Computed values

Cd7ZnSe8 (P3m1) / SG4 / V/N 27.5 A^3/atom